First-principles data

rVV10 gives platinum-site vanadium in PtSSe (space group #166) (1 in 8) a substitution energy E$_{sub}$ of -0.65 eV.